Simulation summary

wurtzite ZnO (P63mc), Pd on Zn's site, net spin 2 μB at charge 0 and 1 μB at charge -1 by HSE06 => trap level E$_t$ − E$_v$ (0/-1) 2.44 eV, trap depth E$_c$ − E$_t$ (0/-1) 0.10 eV
O-site N in free-standing BiOCl single layer by rev-vdW-DF2 (remark: one charge is never the lowest in HSE06 (negative U); such values missed their lab check) => trap level E$_t$ − E$_v$ (0/-1) 0.37 eV, trap depth E$_c$ − E$_t$ (0/-1) 2.38 eV, vacuum-referenced (0/-1) charge transition level -7.29 eV
h-BN (P6$_3$/mmc, hexagonal), Ru$_{\mathrm{B}}$ by r2SCAN+rVV10 with HSE06 band edges (remark: less sure for a partly filled d or f shell; a charge may not be stable; an unsure finite-size correction; the host's gap may be too narrow) => trap level E$_t$ − E$_v$ (+2/+1) 0.12 eV, trap depth E$_c$ − E$_t$ (+2/+1) 5.39 eV, trap level E$_t$ − E$_v$ (-2/-3) 5.44 eV, trap depth E$_c$ − E$_t$ (-2/-3) 0.07 eV
monoclinic ordered Hf$_{0.5}$Zr$_{0.5}$O$_2$ (Pc, monoclinic), (H$_{\mathrm{i}}$–C$_{\mathrm{O}}$) defect complex, alloy with ordered site occupancies, energetically preferred defect structure taken separately for each charge by r2SCAN (remark: its two charges lie on unlike sites or axes; not checked against measurements) => trap level E$_t$ − E$_v$ (-1/-3) 4.00 eV, pressure coefficient of the (-1/-3) transition level relative to the valence band maximum 14 meV/GPa, rate of change with pressure of E$_C$ − E$_T$ for the (-1/-3) level -1 meV/GPa
a-InGaZnO$_4$ (cooled at 3 K/ps) with interstitial O, site forming a peroxide in charge state 0, one O bonded to Ga (1.92 Å) and In (2.22 Å), the other to Ga (1.94 Å) and In (2.14 Å) by r2SCAN (remark: a learned potential made the glass; not checked against measurements, and a related check on crystals missed; one site in one model) => trap level E$_t$ − E$_v$ (0/-2) 0.96 eV
monoclinic ZrO$_2$, (O$_{\mathrm{i}}$–Cl$_{\mathrm{O}}$) defect complex, most stable geometry for each charge state by DD-r2SCAN (remark: not checked against measurements) => trap level E$_t$ − E$_v$ (-1/-2) 5.58 eV, pressure coefficient of the (-1/-2) transition level relative to the valence band maximum 21 meV/GPa, rate of change with pressure of E$_C$ − E$_T$ for the (-1/-2) level -19 meV/GPa
monoclinic HfO2 (P21/c), Sn on Hf's site, in its lowest form at each charge by HSE06 (remark: not checked against measurements) => trap level E$_t$ − E$_v$ (0/-2) 4.54 eV, pressure coefficient of the (0/-2) transition level relative to the valence band maximum 47 meV/GPa, rate of change with pressure of E$_C$ − E$_T$ for the (0/-2) level -46 meV/GPa
diamond-cubic Ge, Os$_{\mathrm{Ge}}$, total magnetic moment 0 μB for q = 0 and 1 μB for q = -1 by r2SCAN (remark: one charge would lose its carrier to a band; depends on the cell's size; this method missed its lab check) => trap level E$_t$ − E$_v$ (0/-1) 0.53 eV, trap depth E$_c$ − E$_t$ (0/-1) -0.08 eV
alpha-Si3N4 (P31c), interstitial P by DD-RSH-CAM (remark: a lower state may be missing; this method missed its lab check) => trap level E$_t$ − E$_v$ (+3/+2) 1.43 eV, trap depth E$_c$ − E$_t$ (+3/+2) 5.82 eV, trap level E$_t$ − E$_v$ (+2/+1) 2.49 eV, trap depth E$_c$ − E$_t$ (+2/+1) 4.76 eV, trap level E$_t$ − E$_v$ (+1/0) 3.14 eV, trap depth E$_c$ − E$_t$ (+1/0) 4.12 eV
Cr_Mo defect in a free-standing 2H-MoTe$_2$ monolayer by r2SCAN+rVV10 (remark: such values missed their lab check) => trap level E$_t$ − E$_v$ (-1/-2) 1.64 eV, trap depth E$_c$ − E$_t$ (-1/-2) -0.46 eV, vacuum-referenced (-1/-2) charge transition level -3.44 eV
O interstitial in an amorphous Ga-Zn mixed oxide (Ga:Zn = 5:1 by moles of metal), at a site where it rests at charge 0 as a peroxide ion, with O bonded to Ga at 1.90 Å, and O bonded to Ga at 1.92 Å, Ga at 2.01 Å by r2SCAN (remark: a learned potential made the glass; not checked against measurements, and a related check on crystals missed; one site in one model) => trap level E$_t$ − E$_v$ (0/-2) 0.70 eV
vanadium on W's site beside O on Se's site in free-standing monolayer 2H-WSe2 by r2SCAN+rVV10 + SOC (remark: such values missed their lab check) => trap level E$_t$ − E$_v$ (0/-1) 0.38 eV, trap depth E$_c$ − E$_t$ (0/-1) 1.03 eV, vacuum-referenced (0/-1) charge transition level -4.71 eV
YAG (Y$_3$Al$_5$O$_{12}$) (Ia$\bar{3}$d, cubic), C$_{\mathrm{i}}$ by r2SCAN with HSE06 band edges (remark: a lower state may be missing; an unsure finite-size correction; the host's gap may be too narrow) => trap level E$_t$ − E$_v$ (+4/+2) 2.66 eV, trap depth E$_c$ − E$_t$ (+4/+2) 3.59 eV
α-Al$_2$O$_3$, B$_{\mathrm{Al}}$ by r2SCAN with HSE06 band edges (remark: a charge may not be stable; the host's gap may be too narrow) => trap level E$_t$ − E$_v$ (0/-1) 7.03 eV, trap depth E$_c$ − E$_t$ (0/-1) 1.08 eV, trap level E$_t$ − E$_v$ (-1/-2) 7.16 eV, trap depth E$_c$ − E$_t$ (-1/-2) 0.95 eV
wurtzite InN, Ce$_{\mathrm{In}}$ by DD-RSH-CAM + a hydrogenic model with r2SCAN's band mass (remark: an unsure finite-size correction; less sure for a partly filled d or f shell; this method missed its lab check) => trap level E$_t$ − E$_v$ (+1/0) 0.68 eV, trap depth E$_c$ − E$_t$ (+1/0) 0.00 eV
interstitial O in amorphous In-Ga-Zn oxide (In:Ga:Zn = 3:1:1), at a site where it rests at charge 0 as a peroxide ion, with O bonded to In at 2.19 Å, In at 2.25 Å, and O bonded to Zn at 2.05 Å, In at 2.23 Å by r2SCAN (remark: a learned potential made the glass; not checked against measurements, and a related check on crystals missed; one site in one model; includes a lasting rearrangement of the glass) => trap level E$_t$ − E$_v$ (0/-2) 0.61 eV
bixbyite In2O3 (Ia-3), Ba on In's site, on the 8a site with 6 O neighbours at a mean 2.18 Å by r2SCAN with HSE06 band edges + a polaron self-interaction correction (remark: the host's gap may be too narrow; this method missed its lab check) => trap level E$_t$ − E$_v$ (0/-1) 1.03 eV, trap depth E$_c$ − E$_t$ (0/-1) 1.57 eV
Hf_Mo with adjacent adsorbed H in monolayer 2H-MoS$_2$ without substrate by r2SCAN+rVV10 (remark: the same atoms are lower as another defect; such values missed their lab check) => trap level E$_t$ − E$_v$ (+1/0) -0.20 eV, trap depth E$_c$ − E$_t$ (+1/0) 1.96 eV, vacuum-referenced (+1/0) charge transition level -6.36 eV, trap level E$_t$ − E$_v$ (0/-1) 0.72 eV, trap depth E$_c$ − E$_t$ (0/-1) 1.05 eV, vacuum-referenced (0/-1) charge transition level -5.44 eV
zinc blende CdS (F$\bar{4}$3m, cubic), Cl$_{\mathrm{S}}$ by r2SCAN with HSE06 band edges + a hydrogenic model with r2SCAN's band mass (remark: this method missed its lab check) => trap level E$_t$ − E$_v$ (+1/0) 2.08 eV, trap depth E$_c$ − E$_t$ (+1/0) 0.03 eV [lab value: CdS (P63mc): defect level below the conduction band 0.0327 eV (for Cl, donor)]
diamond cubic Si, Ca$_{\mathrm{i}}$, most stable geometry for each charge state by HSE06 => trap level E$_t$ − E$_v$ (+2/+1) 0.90 eV, pressure coefficient of the (+2/+1) transition level relative to the valence band maximum -18 meV/GPa, rate of change with pressure of E$_C$ − E$_T$ for the (+2/+1) level 0 meV/GPa
monoclinic ordered Ga$_{0.125}$Al$_{0.875}$N (Cm, monoclinic), Ti$_{\mathrm{i}}$, chemically ordered alloy by r2SCAN with HSE06 band edges (remark: a lower state may be missing; less sure for a partly filled d or f shell; a charge may not be stable; the host's gap may be too narrow) => trap level E$_t$ − E$_v$ (0/-1) 4.68 eV, trap depth E$_c$ − E$_t$ (0/-1) 0.54 eV, trap level E$_t$ − E$_v$ (-1/-2) 4.82 eV, trap depth E$_c$ − E$_t$ (-1/-2) 0.41 eV
B-Ta2O5 (C2/c), interstitial Pd by HSE06 (remark: a lower state may be missing; less sure for a partly filled d or f shell; the host's gap is unsure; this method missed its lab check) => trap level E$_t$ − E$_v$ (+4/+3) 1.81 eV, trap depth E$_c$ − E$_t$ (+4/+3) 2.95 eV, trap level E$_t$ − E$_v$ (+3/+2) 2.06 eV, trap depth E$_c$ − E$_t$ (+3/+2) 2.70 eV, trap level E$_t$ − E$_v$ (+2/+1) 2.65 eV, trap depth E$_c$ − E$_t$ (+2/+1) 2.11 eV
Se on Pd's site in free-standing monolayer PdSe2 (pentagonal) by dielectric-dependent range-separated hybrid r2SCAN (remark: such values missed their lab check) => trap level E$_t$ − E$_v$ (+1/0) 0.26 eV, trap depth E$_c$ − E$_t$ (+1/0) 2.54 eV, vacuum-referenced (+1/0) charge transition level -6.04 eV, trap level E$_t$ − E$_v$ (0/-1) 2.64 eV, trap depth E$_c$ − E$_t$ (0/-1) 0.16 eV, vacuum-referenced (0/-1) charge transition level -3.66 eV
N_S + V_S (same atomic plane) in a free-standing 2H-WS$_2$ ML by dielectric-dependent range-separated hybrid r2SCAN (remark: such values missed their lab check) => trap level E$_t$ − E$_v$ (+1/0) 0.23 eV, trap depth E$_c$ − E$_t$ (+1/0) 2.69 eV, vacuum-referenced (+1/0) charge transition level -6.20 eV, trap level E$_t$ − E$_v$ (0/-1) 1.24 eV, trap depth E$_c$ − E$_t$ (0/-1) 1.69 eV, vacuum-referenced (0/-1) charge transition level -5.20 eV
vacancy of Te beside a vacancy of Te across the layer in free-standing monolayer 2H-WTe2 by rev-vdW-DF2 (remark: such values missed their lab check) => trap level E$_t$ − E$_v$ (0/-1) 1.13 eV, trap depth E$_c$ − E$_t$ (0/-1) -0.04 eV, vacuum-referenced (0/-1) charge transition level -3.76 eV, trap level E$_t$ − E$_v$ (-1/-2) 1.59 eV, trap depth E$_c$ − E$_t$ (-1/-2) -0.49 eV, vacuum-referenced (-1/-2) charge transition level -3.31 eV
trigonal LiNbO$_3$, Ti$_{\mathrm{Li}}$ by DD-RSH-CAM (remark: less sure for a partly filled d or f shell; this method missed its lab check) => trap level E$_t$ − E$_v$ (+3/+2) 4.21 eV, trap depth E$_c$ − E$_t$ (+3/+2) 2.08 eV
alpha-quartz SiO$_2$ (P3$_2$21, trigonal), Pt$_{\mathrm{Si}}$, most stable geometry for each charge state by HSEsol (remark: a doubtful state; not checked against measurements) => trap level E$_t$ − E$_v$ (0/-1) 3.32 eV
cubic CeO$_2$, Ti$_{\mathrm{Ce}}$ by r2SCAN with HSE06 band edges (remark: less sure for a partly filled d or f shell; r2SCAN misplaces the host's 4f levels; the host's gap may be too narrow; this method missed its lab check) => trap level E$_t$ − E$_v$ (+4/+3) 0.38 eV, trap depth E$_c$ − E$_t$ (+4/+3) 3.25 eV, trap level E$_t$ − E$_v$ (+3/+2) 0.90 eV, trap depth E$_c$ − E$_t$ (+3/+2) 2.72 eV, trap level E$_t$ − E$_v$ (+2/0) 1.33 eV, trap depth E$_c$ − E$_t$ (+2/0) 2.29 eV
monoclinic YAl$_3$N$_4$ (Cm, monoclinic), C$_{\mathrm{Al}}$, atomically ordered alloy, substitution at the 2a Wyckoff site, 4 neighbouring N atoms, average site–N distance 1.96 Å by HSE06 (remark: the host's gap may be too narrow; this method missed its lab check) => trap level E$_t$ − E$_v$ (+1/-1) 2.61 eV, trap depth E$_c$ − E$_t$ (+1/-1) 1.13 eV
zinc-blende InP (F-43m), K on In's site by HSE06 (remark: a charge may not be stable; not converged with the cell's size) => trap level E$_t$ − E$_v$ (0/-1) 0.70 eV, trap depth E$_c$ − E$_t$ (0/-1) 0.72 eV, trap level E$_t$ − E$_v$ (-1/-2) 0.93 eV, trap depth E$_c$ − E$_t$ (-1/-2) 0.49 eV
4H-SiC, (F$_{\mathrm{i}}$–F$_{\mathrm{C}}$) defect complex, most stable geometry for each charge state by HSE06 (remark: not checked against measurements) => trap level E$_t$ − E$_v$ (+2/+1) 2.18 eV, pressure coefficient of the (+2/+1) transition level relative to the valence band maximum 5 meV/GPa, rate of change with pressure of E$_C$ − E$_T$ for the (+2/+1) level -2 meV/GPa
sodium adatom on a free-standing trigonal-prismatic (2H) MoSe$_2$ monolayer by r2SCAN+rVV10 (remark: depends on the cell's size; a carrier spreads over the cell; such values missed their lab check) => trap level E$_t$ − E$_v$ (+1/0) 1.21 eV, trap depth E$_c$ − E$_t$ (+1/0) 0.36 eV, vacuum-referenced (+1/0) charge transition level -4.37 eV